DFT results

SrCaNF (space group No. 160), (11-20) surface plane, 10.8 Å film by r2SCAN meta-GGA → surface energy per unit area 1.1 J/m^2
RhNiCuZn (space group F-43m), (110) surface, 8.2 Å film by DFT-LDA (remark: doubtful: it includes the strain energy of another functional's geometry) → surface energy per unit area 2.1 J/m^2
LaRhCuZn (space group No. 160), (11-20) surface plane, 8.5 Å film by HSE06 hybrid DFT (remark: doubtful: it includes the strain energy of another functional's geometry) → surface energy per unit area 1.1 J/m^2
Pt2PdNi4 (space group No. 160), (11-20) surface plane, 6.6 Å film by PET-OMat-S (machine-learned potential) → surface energy per unit area 2.0 J/m^2
3C-elemental silver, (311) surface plane, 12.2 Å film by HISS (remark: doubtful: it includes the strain energy of another functional's geometry) → surface energy per unit area 0.9 J/m^2 [expt.: Ag (Fm-3m): mean surface energy = 1.1 J/m² (at the melting point)]
LiTaIrAl (space group No. 216), (110) surface plane, 19.4 Å film by HISS (remark: doubtful: it includes the strain energy of another functional's geometry) → surface energy per unit area 2.8 J/m^2
SrSn2As2 (space group No. 166), (11-20) surface plane, 6.3 Å film by DFT (PBEsol) → surface energy per unit area 0.6 J/m^2
Sc2VC2 (space group No. 15), (110) surface plane, 9.1 Å film by WC → surface energy per unit area 2.5 J/m^2
Nb2WMo (space group No. 123), (110) surface plane, 6.8 Å film by PET-OMat-S (machine-learned potential) → surface energy per unit area 2.6 J/m^2
CaYO4 (space group No. 8), (010) surface plane, 5.6 Å film by SOGGA (remark: doubtful: it includes the strain energy of another functional's geometry) → surface energy per unit area 1.0 J/m^2
Hf5VRu4 (space group No. 123), (110) surface plane, 6.8 Å film by HISS (remark: doubtful: it includes the strain energy of another functional's geometry) → surface energy per unit area 2.2 J/m^2
FeB-type titanium monosilicide, (110) surface plane, 9.5 Å film by DFT-LDA (remark: doubtful: it includes the strain energy of another functional's geometry) → surface energy per unit area 2.2 J/m^2
WRh2 (space group No. 141), (001) surface plane, 5.7 Å film by DFT (PBEsol) → surface energy per unit area 3.7 J/m^2
LaPdGa2Si (space group No. 44), (100) surface plane, 8.4 Å film by r2SCAN+SOC → surface energy per unit area 1.2 J/m^2
Sr3Cu2In4 (space group No. 12), (110) surface plane, 12.9 Å film by r2SCAN meta-GGA (remark: doubtful: the cells may differ in a second way, such as a distortion that only some of them made, so their differences needn't come from the stated change) → surface energy per unit area 0.8 J/m^2
SrMgPd2 (space group R-3m), (11-20) surface, 9.0 Å film by N12 → surface energy per unit area 0.9 J/m^2
Rb2LiRhH6 (space group P-3m1), (11-20) surface, 8.9 Å film by PET-OMat-S (machine-learned potential) → surface energy per unit area 0.3 J/m^2
Ta2PtPd4 (space group No. 12), (100) surface plane, 4.4 Å film by r2SCAN+rVV10+SOC (remark: doubtful: it includes the strain energy of another functional's geometry) → surface energy per unit area 2.5 J/m^2
La6Co2Pd (space group No. 162), (11-20) surface plane, 3.5 Å film by PET-OMat-S (machine-learned potential) → surface energy per unit area 0.8 J/m^2
Zr2TiNbN4 (space group No. 99), (110) surface plane, 4.4 Å film by r2SCAN+SOC (remark: doubtful: it includes the strain energy of another functional's geometry) → surface energy per unit area 1.4 J/m^2
ScNi2Zn (space group No. 123), (110) surface plane, 8.8 Å film by DFT-LDA (remark: doubtful: it includes the strain energy of another functional's geometry) → surface energy per unit area 1.5 J/m^2
TaNb2O6 (space group No. 136), (100) surface plane, 9.8 Å film by optB88-vdW (remark: doubtful: it includes the strain energy of another functional's geometry) → surface energy per unit area 1.4 J/m^2
Hf4SbAsP2 (space group No. 187), (11-20) surface plane, 9.3 Å film by r2SCAN meta-GGA → surface energy per unit area 1.7 J/m^2
LuMn2Ge2 (space group No. 139), (100) surface plane, 7.7 Å film by DFT (PBEsol) → surface energy per unit area 2.0 J/m^2
In2AlAs3 (space group No. 36), (110) surface plane, 12.4 Å film by r2SCAN+rVV10+SOC (remark: doubtful: it includes the strain energy of another functional's geometry) → surface energy per unit area 0.7 J/m^2
Hf7Zr3 (space group No. 71), (100) surface plane, 9.6 Å film by r2SCAN meta-GGA → surface energy per unit area 1.8 J/m^2
NiAs-type niobium monosulfide, (10-10) surface plane, 11.3 Å film by HSE06 hybrid DFT (remark: doubtful: it includes the strain energy of another functional's geometry) → surface energy per unit area 0.8 J/m^2
Mo4BSi (space group No. 124), (110) surface plane, 8.1 Å film by DFT (PBEsol) → surface energy per unit area 3.0 J/m^2
LiBaP (space group No. 187), (11-20) surface plane, 4.4 Å film by WC → surface energy per unit area 0.6 J/m^2
InGa4P4As (space group No. 8), (010) surface plane, 3.9 Å film by r2SCAN meta-GGA → surface energy per unit area 0.6 J/m^2
YScSb (space group No. 129), (100) surface plane, 4.3 Å film by r2SCAN meta-GGA → surface energy per unit area 1.2 J/m^2
ScHfN (space group No. 156), (11-20) surface plane, 8.0 Å film by optB88-vdW (remark: doubtful: it includes the strain energy of another functional's geometry) → surface energy per unit area 2.0 J/m^2